First-principles data

[DFT-r2SCAN] strontium hafnate (SrHfO3) [Cmcm], +1.5% biaxial strain in the (001) plane: unit-cell edge length a = 3.254 angstrom, unit-cell edge length b = 10.97 angstrom, cell length c = 7.719 angstrom, ρ = 7.568 g/cm3, mean NN distance = 2.180 angstrom, shortest Sr–X distance (X in the first shell) = 2.483 angstrom [expt.: unstrained SrHfO3 (orthorhombic perovskite, Pnma): density 7.6 g/cm³]